DFT results

1. NbW$_3$S$_4$Se$_4$ (space group No. 6): PBE+D3(BJ) lattice parameter a 5.625 Å, cell parameter along the b axis 3.255 Å, lattice parameter c 12.39 Å
2. Fe$_7$CoNi$_6$ (space group No. 123), substitutional Cu impurity at the Ni site (Cu$_{Ni}$) (site 2 of 3), 16.7% Cu: DFT (PBEsol) lattice parameter a 2.468 Å, lattice parameter c 24.89 Å, average distance from the dopant site to its 12 nearest neighbors 2.524 Å, lattice volume change on a per-atom basis 0.848 %
3. InGa2Al3N6 (space group Cm), C substituting for N (next to 1 Al, 1 Ga and 2 In), 1 in 18: r2SCAN meta-GGA lattice parameter a 11.88 Å, cell parameter along the b axis 3.175 Å, lattice parameter c 7.632 Å, average distance from the dopant site to its 4 nearest neighbors 2.044 Å, lattice volume change on a per-atom basis 0.632 %
4. cubic Cs$_2$AgSbBr$_6$, substitutional Te impurity at the Br site (Te$_{Br}$), 1 in 18: DFT (PBEsol) (remark: doubtful: the cells may differ in a second way, such as a distortion that only some of them made, so their differences needn't come from the stated change) lattice parameter a 11.06 Å, lattice volume change on a per-atom basis -0.361 %
5. Ga8Se5S3 (space group P3m1): r²SCAN+D3(BJ) lattice parameter a 3.690 Å, lattice parameter c 31.81 Å
6. AlH$_3$ (space group No. 167), substitutional Si impurity at the Al site (Si$_{Al}$), under -1.6% of biaxial strain in the (0001) plane, 1 in 16: DFT (PBE) lattice parameter a 4.419 Å, lattice parameter c 12.09 Å, average distance from the dopant site to its 6 nearest neighbors 1.619 Å, lattice volume change on a per-atom basis 1.707 %
7. TaCoW$_2$ (space group No. 216): r2SCAN meta-GGA (remark: not the ground state) lattice parameter a 6.263 Å
8. InGa$_2$N$_3$ (space group No. 8), substitutional Al impurity at the In site (Al$_{In}$) (site 1 of 2), 1 in 4: DFT (PBEsol) lattice parameter a 16.93 Å, cell parameter along the b axis 3.255 Å, lattice parameter c 5.656 Å, average distance from the dopant site to its 4 nearest neighbors 1.927 Å, lattice volume change on a per-atom basis -3.165 %
9. Al$_4$Zr$_2$C$_5$ (space group No. 166): DFT (PBEsol) lattice parameter a 3.330 Å, lattice parameter c 40.82 Å
10. MgO, substitutional In impurity at the Mg site (In$_{Mg}$), 1 in 16: DFT (PBEsol) lattice parameter a 4.274 Å, average distance from the dopant site to its 6 nearest neighbors 2.253 Å, lattice volume change on a per-atom basis 4.652 %
11. InGaSSe (space group No. 187), substitutional Pb impurity at the Ga site (Pb$_{Ga}$), 12.5% Pb: rVV10 lattice parameter a 3.936 Å, lattice parameter c 16.32 Å, average distance from the dopant site to its 4 nearest neighbors 2.817 Å, lattice volume change on a per-atom basis 2.945 %
12. SnHfO$_3$, ultrathin sheet: r2SCAN meta-GGA lattice parameter a 5.371 Å, average distance from each atom to its closest neighbor 2.091 Å, separation of the outermost nuclei along the surface normal 4.409 Å, mean interatomic distance between tin and its 3 nearest neighbouring atoms 2.158 Å
13. HfZrO$_4$ (space group No. 65): r2SCAN meta-GGA lattice parameter a 6.842 Å, cell parameter along the b axis 6.858 Å, lattice parameter c 3.232 Å
14. In2GaAlAs4 (space group Pmm2): DFT (PBE) lattice parameter a 4.206 Å, cell parameter along the b axis 4.214 Å, lattice parameter c 11.94 Å
15. Ga3AlP2As2 (space group R3m): DFT (PBEsol) lattice parameter a 3.926 Å, lattice parameter c 38.51 Å, mass per unit volume 4.341 g/cm^3, average distance from each atom to its closest neighbor 2.385 Å, smallest interatomic separation 2.352 Å
16. TaCo2 (space group Fd-3m), Ni substituting for Co, 1 in 16: DFT (PBEsol) lattice parameter a 6.640 Å, average distance from the dopant site to its 6 nearest neighbors 2.354 Å, lattice volume change on a per-atom basis 0.089 %
17. Pb2SSe (space group R-3m), Sb substituting for Pb, 1 in 14: DFT (PBEsol) lattice parameter a 4.224 Å, lattice parameter c 20.82 Å, average distance from the dopant site to its 6 nearest neighbors 2.850 Å, lattice volume change on a per-atom basis -0.812 %
18. Mg$_4$Zn$_2$O$_5$Cl (space group No. 156), far pair: DFT (PBE) lattice parameter a 6.352 Å, lattice parameter c 7.997 Å, shortest Cl–Cl distance 4.815 Å
19. TaVWN$_3$ (space group No. 174): r2SCAN meta-GGA lattice parameter a 5.097 Å, lattice parameter c 2.816 Å
20. monoclinic Nb6C5 (space group C2/m), B substituting for C (site 1 of 3), 20% B: DFT-LDA lattice parameter a 5.436 Å, cell parameter along the b axis 9.436 Å, lattice parameter c 5.439 Å, average distance from the dopant site to its 6 nearest neighbors 2.236 Å, lattice volume change on a per-atom basis 1.415 %
21. InGa$_3$Te$_4$ (space group No. 156), substitutional Bi impurity at the Te site (Bi$_{Te}$) (site 2 of 4), 1 in 16: PBE+D3(BJ) lattice parameter a 4.136 Å, lattice parameter c 16.71 Å, average distance from the dopant site to its 3 nearest neighbors 2.887 Å, lattice volume change on a per-atom basis -0.360 %
22. ZrMo$_2$S$_6$ (space group No. 8): PBE+D3(BJ) lattice parameter a 5.709 Å, cell parameter along the b axis 9.887 Å, lattice parameter c 6.126 Å, mass per unit volume 4.804 g/cm^3, average distance from each atom to its closest neighbor 2.421 Å, angle between the a and c axes of the conventional cell 108.1 deg
23. Sr$_2$ZrTiO$_6$ (space group No. 87), substitutional Ni impurity at the Ti site (Ni$_{Ti}$), 1 in 4: DFT (PBE) lattice parameter a 5.661 Å, lattice parameter c 8.108 Å, average distance from the dopant site to its 6 nearest neighbors 1.930 Å, lattice volume change on a per-atom basis -1.323 %
24. Sb2SSeTe (space group R3m): PBE+D3(BJ) lattice parameter a 4.060 Å, lattice parameter c 28.29 Å